Simulation summary

Li5GaS4 (space group P21/m) / r²SCANh / calculated direct band gap 4.31 eV / density ρ 2.31 g cm⁻³ / energy relative to competing phases 16 meV per atom